Compound	Space group	System	Method	Remark	Result
Hf<sub>2</sub>TiTe<sub>6</sub>	-	neutral titanium-on-tellurium antisite (next to 3 Hf) in a sheet, supercell size: 27 atoms	DFT (r2SCAN)	-	density of states within about 0.4 eV of the Fermi level 0.585 states/eV per atom
CrRh<sub>4</sub>	I4/m, No. 87	(110) facet, t<sub>film</sub> = 12.6 Å	DFT (r2SCAN)	doubtful	work function 4.51 eV
TiTaNbCo9	Amm2	neutral Co vacancy (next to 8 Co, 2 Nb and 2 Ti), 24-atom cell, from the pure elements	MACE-MPA-0 (machine-learned potential)	doubtful: the cells may differ in a second way, such as a distortion that only some of them made, so their differences needn't come from the stated change	defect formation energy 1.86 eV
WOBr<sub>2</sub>I<sub>2</sub>	C2/m, No. 12	sulfur-on-bromine substitution, sublattice concentration 1/10	r2SCAN+rVV10	-	lattice constant a 13.26 Å; lattice constant b 3.752 Å; lattice constant c 9.142 Å; mean distance from the doped site to its nearest neighbour 2.135 Å; change in volume per atom 0.079 %